First-principles data

At the DFT-HSE06 level, N on O's site next to W on Hf's site in HfZrO4 (space group Pc) (polar orthorhombic phase, Hf and Zr in alternate (001) planes, charge 0, spin 1/2, on the O site with 2 Hf and 1 Zr at a mean 2.11 Å, about C1 symmetry, nucleus: W with 1 N at 1.77 Å and 5 O at 1.99 to 2.30 Å, part of the defect and with the most spin) (remark: transition-metal guests' couplings missed their lab check; much of the isotropic part may be the PAW potential's error; the PAW potential made test molecules' isotropic parts too large; the orbital term is left out, and may be large; the isotropic part lacks core polarization; in a test radical the isotropic part was over 25% off the all-electron value) shows an isotropic ¹⁸³W hyperfine coupling a of -188 MHz.